DFT results

We ran AM05 on HfWMn₄ (F-43m) (ε_[111] = +4.5%, uniaxial) (remark: doubtful: the average over energy may be far from the value at the Fermi level itself, and can even change the other way) and found that its DOS within ~0.2 eV of EF is 1.637 states/eV per atom. We ran PET-OMat-S (machine-learned potential) on ZrMoCN (P3m1) and found that its volume is 11.6 A^3/atom. We ran DFT-PBEsol on ordered Ta₀.₅Nb₀.₅MnCr (Imm2) (in the unit cell of TaNbV₂Cr₂) and found that its DOS within ~0.2 eV of EF is 1.306 states/eV per atom, its spin polarisation near the Fermi level is 20.17 % and its largest single-site spin moment (m_max) is 1.114 Bohr magnetons. When In₂Al₄PSb₅ (Cm) (-2.4% isotropic strain within the (001) plane) is calculated with hybrid DFT (HSE06), the calculated VBM–CBM gap is 1.06 eV.